Relaxed structures from a DFT study of In on Al's site near the interface of amorphous Al2O3 on amorphous InGaZn4O7

They can include metastable forms and reference structures, such as a clean host or a free molecule. Learned potentials proposed many of the starting structures, and made any amorphous part.

A periodic cell (Al51Ga11In12O155Zn44), relaxed in HSE06:
273
Lattice="11 0 0 0 11 0 0 0 25.5228" pbc="T T T"
Al 3.606 1.35 -0.002
Zn 3.561 4.409 0.052
Zn 0.553 1.365 0.192
O 5.512 3.914 0.174
O 8.537 7.75 0.161
Al 10.671 4.598 0.352
Zn 2.219 6.988 0.358
Zn 5.061 8.634 0.36
Ga 6.616 0.483 0.528
Zn 10.488 7.888 0.488
O 6.988 9.719 0.574
In 7.542 5.819 0.66
O 3.168 8.848 0.75
Zn 8.604 2.286 1.419
O 2.981 5.631 1.428
O 5.985 7.205 1.413
O 3.947 1.845 1.67
O 10.426 1.557 1.826
O 6.854 1.357 2.121
O 7.761 3.966 2.067
O 10.855 4.483 2.134
O 0.857 7.593 2.121
In 7.73 8.441 2.106
In 5.708 3.194 2.264
Zn 4.449 6.525 2.385
O 8.622 6.572 2.536
Zn 1.36 5.7 2.584
Zn 2.359 8.903 2.598
Zn 10.712 10.885 2.775
O 9.53 9.349 2.933
Ga 3.054 0.964 3.04
O 1.675 10.688 3.025
Zn 0.328 2.788 3.164
O 4.863 4.875 3.306
In 8.936 4.821 3.632
Zn 10.492 7.707 3.569
O 3.785 7.923 3.618
O 6.952 9.581 3.628
O 4.393 0.016 3.845
O 2.179 2.45 3.789
Zn 6.297 0.645 3.869
O 5.526 2.546 4.365
Zn 5.285 8.94 4.436
O 1.961 5.462 4.454
In 3.439 3.854 4.644
Ga 8.634 10.007 4.579
O 10.207 3.389 4.697
O 10.267 0.157 4.768
Zn 5.757 5.711 4.831
O 0.919 8.382 4.886
O 9.96 6.297 5.011
Zn 2.605 7.317 5.081
Zn 1.008 10.328 5.185
O 7.581 5.013 5.281
O 7.67 0.421 5.351
O 6.344 7.364 5.553
Zn 4.25 0.462 5.734
In 0.386 4.829 5.739
O 8.928 8.618 5.75
Zn 9.42 1.546 5.926
Ga 8.12 6.86 5.899
O 4.643 4.641 6.089
O 2.396 0.216 6.208
In 6.443 3.219 6.185
O 5.097 9.742 6.194
In 10.73 7.937 6.613
O 1.809 3.583 6.676
O 3.246 7.73 6.851
Zn 6.634 10.809 6.913
O 5.368 1.457 7.018
Zn 1.52 1.661 7.041
O 8.185 2.451 7.142
Zn 5.319 8.133 7.227
O 0.562 6.157 7.421
O 0.73 9.459 7.513
Zn 2.75 9.584 7.459
O 10.701 1.47 7.596
O 8.748 6.924 7.719
Zn 4.695 5.123 7.975
O 6.263 4.046 8.193
Zn 2.328 6.787 8.24
Zn 9.708 2.861 8.545
Ga 1.982 3.835 8.531
O 5.618 6.762 8.532
O 6.777 9.662 8.456
Zn 4.243 1.18 8.582
Zn 0.041 10.838 8.658
Zn 7.005 2.37 8.805
Zn 7.323 5.631 8.836
O 2.566 2.121 8.901
O 3.839 10.298 8.916
Zn 10.266 5.721 8.97
O 3.126 5.123 9.115
In 8.335 8.522 9.137
O 8.803 4.472 9.341
O 0.41 4.008 9.429
O 9.513 10.128 9.711
O 5.695 1.408 9.931
O 2.377 7.733 9.863
O 8.575 2.046 10.079
Zn 5.719 10.25 10.1
O 10.472 7.123 10.282
O 1.183 10.968 10.261
O 7.558 7.097 10.413
Zn 5.546 7.281 10.394
In 2.862 9.611 10.687
Ga 8.581 0.38 10.835
In 2.156 1.69 10.986
Ga 8.44 3.677 11.111
Ga 1.112 7.261 11.075
Zn 3.489 5.108 11.234
O 4.781 8.847 11.235
Ga 5.42 2.474 11.392
O 6.623 3.893 11.354
Zn 0.421 4.393 11.395
Zn 10.798 9.971 11.406
O 7.188 10.404 11.384
O 3.719 3.183 11.502
Zn 9.001 6.965 11.736
O 3.501 0.314 11.808
O 9.613 4.928 11.849
O 4.971 6.143 11.94
O 1.217 8.816 12.045
O 1.723 5.762 12.051
O 9.81 0.429 12.181
O 0.74 2.65 12.168
O 9.429 8.659 12.664
Zn 6.495 5.301 12.778
O 8.472 2.628 12.892
Zn 4.769 7.853 12.974
Zn 7.772 9.601 13.036
O 5.64 1.634 13.13
Ga 10.199 1.974 13.143
Al 4.134 0.532 13.409
O 8.023 6.25 13.614
Zn 0.051 8.586 13.699
Zn 9.682 5.283 13.801
O 3.027 7.525 13.848
Al 2.025 6.065 14.032
Ga 7.126 2.415 14.117
Zn 4.317 3.248 14.06
O 6.375 8.348 14.1
Zn 1.576 2.681 14.152
O 2.726 4.415 14.223
O 0.242 6.674 14.232
O 3.192 1.649 14.274
O 6.202 4.066 14.326
O 4.257 9.986 14.326
O 10.538 3.73 14.407
O 0.198 1.248 14.452
O 7.236 10.661 14.619
O 1.278 9.639 14.844
Al 2.89 8.911 14.911
Al 7.595 7.331 14.975
Al 5.816 9.774 15.256
Al 0.392 10.996 15.581
O 7.802 1.897 15.779
O 9.07 7.815 15.875
Al 8.146 0.19 15.999
Al 5.908 4.785 16.033
O 4.344 5.661 15.984
O 1.834 5.993 15.98
O 9.731 10.421 15.968
O 4.595 3.232 16.125
Al 10.769 3.769 16.124
Al 2.969 4.409 16.132
Al 0.207 6.713 16.055
O 6.781 6.401 16.195
O 1.497 3.235 16.267
O 3.248 8.355 16.528
O 5.339 0.165 16.561
O 10.132 5.42 16.599
O 6.415 8.921 16.698
O 7.418 4.191 16.951
O 0.38 8.208 17.05
Al 9.768 8.972 16.984
O 0.912 0.513 17.105
Al 4.849 1.793 17.097
O 9.853 2.876 17.265
Al 3.529 6.453 17.381
Al 1.62 1.987 17.547
Al 7.946 2.572 17.52
Al 8.575 5.383 17.544
O 7.751 0.023 17.743
Al 6.408 7.455 17.766
Al 2.015 8.627 17.763
O 3.303 1.563 17.943
O 3.071 4.698 17.917
Al 6.095 10.253 17.982
O 6.153 2.39 18.187
O 5.038 6.517 18.407
O 7.771 6.606 18.536
O 2.465 7.181 18.6
O 9.531 9.475 18.686
O 2.452 10.002 18.726
O 1.082 2.916 18.943
O 8.71 1.967 19.102
Al 10.174 3.087 19.119
O 9.17 4.609 19.1
O 5.916 8.815 19.052
O 5.168 0.183 19.323
Al 8.909 0.202 19.256
Al 3.417 0.376 19.252
Al 2.499 4.148 19.462
Al 5.732 3.096 19.728
O 1.144 5.261 20.042
O 3.941 3.124 20.11
O 6.442 4.697 20.069
Al 5.177 5.939 20.064
O 0.633 8.157 20.068
Al 9.925 8.457 20.055
Al 8.13 5.604 20.154
O 10.528 0.453 20.275
Al 2.029 6.897 20.301
In 1.13 10.105 20.388
O 9.159 7.031 20.494
O 3.562 5.597 20.631
Al 4.995 8.655 20.555
O 7.753 10.804 20.573
O 2.587 0.535 20.813
Al 6.115 0.353 20.901
O 10.485 3.116 20.961
O 3.254 8.347 20.969
O 5.881 2.078 21.167
O 5.82 7.174 21.177
Al 0.585 4.396 21.435
O 9.589 9.233 21.635
O 5.258 9.996 21.648
Al 10.679 1.537 21.71
Al 4.226 2.639 21.857
O 8.379 5.51 22.048
O 2.197 3.78 22.052
O 1.814 6.611 22.128
Al 8.998 7.255 22.227
Al 8.436 10.501 22.225
Al 3.275 5.343 22.507
Al 2.347 0.377 22.62
O 9.203 1.167 22.574
O 0.943 10.131 22.555
Al 2.958 8.068 22.738
O 4.7 4.093 22.822
O 3.954 1.188 22.86
O 1.044 1.684 22.912
O 6.816 0.316 22.975
O 10.799 4.809 22.989
O 7.616 7.951 22.99
Al 5.955 7.23 23.07
O 4.195 6.839 23.152
O 10.413 7.485 23.277
O 7.53 3.38 23.428
Al 8.959 4.552 23.361
Al 10.592 9.299 23.438
Al 5.051 10.552 23.388
O 3.272 9.835 23.473
Al 7.844 1.658 23.57
Al 0.809 6.361 23.66
Al 1.625 3.312 23.782
O 8.943 9.945 23.896
Al 6.024 4.236 24.002
O 2.273 5.115 24.098
O 5.749 8.865 24.086
O 6.516 5.898 24.205
O 1.908 7.874 24.194
Al 7.675 8.886 24.551
O 2.979 2.766 24.789
Al 2.083 9.575 24.966
O 5.035 0.389 25.093
O 0.372 3.183 25.107
O 9.062 4.742 25.136
O 0.265 9.5 25.153
O 7.977 1.459 25.286
O 2.148 0.334 25.415
O 0.333 6.16 25.433

A periodic cell (Al51Ga11In12O155Zn44, charge -1, net moment 1 μB), relaxed in HSE06:
273
Lattice="11 0 0 0 11 0 0 0 25.5228" pbc="T T T"
Zn 3.551 4.408 0.055
Zn 0.549 1.369 0.189
O 5.499 3.907 0.159
O 8.532 7.745 0.152
Al 10.662 4.593 0.348
Zn 2.189 7.002 0.386
Zn 5.054 8.628 0.363
Ga 6.605 0.475 0.529
Zn 10.474 7.88 0.505
O 6.984 9.712 0.571
In 7.529 5.804 0.667
O 3.161 8.862 0.743
Zn 8.591 2.277 1.423
O 2.974 5.631 1.422
O 5.969 7.204 1.403
O 3.94 1.835 1.649
O 10.415 1.544 1.802
O 6.843 1.349 2.116
O 7.741 3.956 2.05
O 10.852 4.471 2.124
O 0.866 7.585 2.113
In 7.723 8.428 2.112
In 5.694 3.19 2.273
Zn 4.445 6.514 2.393
O 8.59 6.545 2.509
Zn 1.359 5.675 2.598
Zn 2.372 8.898 2.604
Zn 10.694 10.877 2.75
O 9.537 9.322 2.933
Ga 3.059 0.968 3.034
O 1.674 10.685 3.003
Zn 0.316 2.774 3.166
O 4.851 4.867 3.315
In 8.92 4.807 3.628
Zn 10.522 7.705 3.582
O 3.79 7.924 3.62
O 6.965 9.584 3.631
O 4.393 0.01 3.837
O 2.17 2.44 3.783
Zn 6.306 0.646 3.876
O 5.531 2.534 4.368
Zn 5.292 8.944 4.437
O 1.95 5.467 4.468
Ga 8.648 10.007 4.589
O 10.278 0.156 4.746
O 10.185 3.367 4.696
In 3.42 3.849 4.681
Zn 5.761 5.714 4.83
O 0.942 8.407 4.888
O 9.945 6.318 4.994
Zn 2.614 7.306 5.09
Zn 1.054 10.364 5.093
O 7.685 0.428 5.349
O 7.579 5.007 5.284
O 6.361 7.372 5.542
Zn 4.258 0.476 5.727
In 0.366 4.822 5.754
O 8.936 8.645 5.799
Zn 9.432 1.577 5.896
Ga 8.139 6.863 5.894
O 4.659 4.649 6.098
O 2.399 0.207 6.202
In 6.452 3.226 6.187
O 5.106 9.751 6.195
In 10.761 7.972 6.616
O 1.841 3.579 6.67
O 3.264 7.727 6.858
Zn 6.647 10.821 6.912
O 5.375 1.462 7.022
Zn 1.523 1.662 7.024
O 8.19 2.446 7.15
Zn 5.323 8.126 7.21
O 0.57 6.177 7.425
Zn 2.767 9.588 7.452
O 10.709 1.463 7.592
O 0.773 9.414 7.614
O 8.729 6.898 7.726
Zn 4.703 5.13 7.98
O 6.269 4.047 8.209
Zn 2.328 6.802 8.252
Zn 9.712 2.868 8.528
Ga 1.993 3.836 8.527
O 5.625 6.773 8.535
O 6.789 9.691 8.468
Zn 4.247 1.185 8.578
Zn 0.049 10.843 8.661
Zn 7.011 2.363 8.802
Zn 7.334 5.636 8.819
O 2.578 2.126 8.921
O 3.851 10.303 8.923
Zn 10.276 5.725 8.954
O 3.136 5.121 9.131
In 8.341 8.522 9.104
O 0.424 4.009 9.434
O 8.813 4.476 9.35
O 9.517 10.124 9.724
O 5.696 1.416 9.937
O 2.426 7.707 9.903
O 8.587 2.047 10.085
Zn 5.727 10.258 10.102
O 10.495 7.107 10.295
O 1.188 10.973 10.277
O 7.566 7.117 10.417
Zn 5.556 7.294 10.393
In 2.868 9.616 10.682
Ga 8.585 0.379 10.834
In 2.163 1.698 10.991
Ga 8.45 3.683 11.102
Ga 1.13 7.254 11.086
Zn 3.498 5.118 11.216
O 4.79 8.858 11.245
Ga 5.43 2.476 11.398
O 6.636 3.89 11.371
Zn 0.425 4.397 11.389
Zn 10.802 9.964 11.395
O 7.178 10.437 11.408
O 3.735 3.194 11.556
Zn 9.014 6.969 11.722
O 3.502 0.318 11.818
O 9.618 4.93 11.858
O 4.978 6.148 11.941
O 1.73 5.757 12.075
O 1.219 8.814 12.053
O 9.811 0.416 12.191
O 0.742 2.652 12.178
O 9.425 8.651 12.68
Zn 6.504 5.307 12.775
O 8.482 2.631 12.906
Zn 4.768 7.855 12.969
Zn 7.774 9.603 13.033
O 5.641 1.635 13.144
Ga 10.202 1.963 13.136
Al 4.132 0.539 13.416
O 8.024 6.248 13.626
Zn 0.054 8.588 13.698
Zn 9.685 5.288 13.801
O 3.031 7.528 13.857
Zn 4.309 3.257 14.024
Al 2.028 6.066 14.03
Ga 7.128 2.421 14.118
O 6.37 8.347 14.105
Zn 1.57 2.69 14.153
O 2.724 4.418 14.24
O 0.251 6.681 14.25
O 3.187 1.653 14.284
O 6.201 4.069 14.326
O 4.255 9.993 14.332
O 10.556 3.751 14.418
O 0.188 1.262 14.468
O 7.238 10.656 14.626
O 1.279 9.647 14.848
Al 2.89 8.918 14.911
Al 7.592 7.333 14.976
Al 5.815 9.772 15.255
Al 0.392 0.002 15.585
O 7.799 1.897 15.784
O 9.056 7.821 15.888
Al 8.146 0.191 16.002
Al 5.908 4.785 16.027
O 4.348 5.661 15.987
O 1.849 5.999 16
O 9.732 10.426 15.974
O 4.594 3.232 16.12
Al 10.775 3.779 16.131
Al 2.981 4.399 16.135
Al 0.222 6.714 16.068
O 6.783 6.401 16.2
O 1.5 3.238 16.279
O 3.245 8.364 16.53
O 5.337 0.168 16.563
O 10.137 5.43 16.615
O 6.399 8.92 16.702
O 7.418 4.193 16.948
Al 9.766 8.975 16.985
O 0.912 0.514 17.112
Al 4.846 1.795 17.091
O 0.38 8.215 17.052
O 9.854 2.881 17.266
Al 3.514 6.452 17.373
Al 7.945 2.577 17.517
Al 8.568 5.392 17.541
Al 1.62 1.989 17.553
O 7.748 0.016 17.743
Al 6.399 7.456 17.765
Al 2.014 8.634 17.766
O 3.303 1.563 17.945
O 3.076 4.693 17.923
Al 6.089 10.254 17.982
O 6.152 2.391 18.184
O 5.025 6.525 18.406
O 7.76 6.606 18.542
O 2.456 7.183 18.597
O 9.529 9.475 18.686
O 2.452 10.004 18.732
O 1.079 2.915 18.95
O 8.707 1.965 19.096
Al 10.169 3.089 19.117
O 9.159 4.608 19.097
O 5.915 8.817 19.055
O 5.167 0.185 19.327
Al 8.905 0.2 19.253
Al 3.416 0.38 19.258
Al 2.498 4.151 19.471
Al 5.727 3.091 19.725
O 1.134 5.266 20.035
O 3.938 3.115 20.109
O 6.433 4.694 20.063
Al 5.169 5.936 20.058
O 0.631 8.162 20.066
Al 9.924 8.457 20.054
Al 8.122 5.606 20.153
O 10.525 0.454 20.272
Al 2.023 6.899 20.298
In 1.128 10.107 20.395
O 9.163 7.027 20.49
O 3.553 5.589 20.622
Al 4.991 8.65 20.553
O 7.752 10.802 20.57
O 2.584 0.534 20.818
Al 6.115 0.349 20.909
O 10.473 3.118 20.956
O 3.251 8.34 20.964
O 5.88 2.076 21.164
O 5.816 7.167 21.171
Al 0.573 4.401 21.428
O 9.585 9.233 21.63
O 5.255 9.989 21.645
Al 10.672 1.54 21.706
Al 4.226 2.632 21.855
O 2.186 3.782 22.037
O 8.368 5.511 22.041
O 1.809 6.612 22.122
Al 8.995 7.254 22.223
Al 8.433 10.497 22.224
Al 3.268 5.338 22.502
Al 2.34 0.377 22.632
O 9.196 1.166 22.57
O 0.934 10.131 22.559
Al 2.955 8.06 22.736
O 4.693 4.091 22.809
O 3.952 1.183 22.857
O 1.038 1.688 22.898
O 6.81 0.312 22.96
O 10.787 4.815 22.977
O 7.611 7.954 22.98
O 4.192 6.831 23.141
Al 5.953 7.225 23.066
O 10.412 7.485 23.268
O 7.521 3.377 23.415
Al 8.948 4.554 23.356
Al 10.587 9.294 23.445
Al 5.046 10.538 23.387
O 3.269 9.823 23.461
Al 7.835 1.656 23.566
Al 0.806 6.359 23.661
Al 1.619 3.314 23.773
O 8.938 9.942 23.893
Al 6.015 4.233 23.997
O 2.263 5.11 24.085
O 5.743 8.857 24.082
O 6.514 5.893 24.191
O 1.908 7.866 24.194
Al 7.671 8.88 24.552
O 2.978 2.768 24.772
Al 2.077 9.569 24.958
O 5.03 0.378 25.081
O 0.366 3.185 25.09
O 9.055 4.737 25.125
O 0.261 9.488 25.154
O 7.961 1.454 25.278
O 2.14 0.34 25.358
O 0.321 6.157 25.425
Al 3.603 1.349 25.501
